Simulation summary

Formula	System	Theory	Remark	Decadic logarithm of the rate coefficient in s⁻¹ for reaction out of the adsorbed state at 250 °C
distorted cubic TaN(100), bare	reaction RuCpEt(CO)2 → C9H9O2Ru* + H* (by C-H scission, with the H going to the surface's N; RuCpEt(CO)2 = dicarbonyl(cyclopentadienyl)(ethyl)ruthenium), 1.54 nm² cell, gas at 10 Pa	transition-state theory on rev-vdW-DF2//r2SCAN+rVV10	this method missed its lab check on sticking probabilities; a structure isn't fully relaxed; its electronic state is in doubt; the ideal slab's distortion is peculiar to this cell; with estimated vibrations	-1.4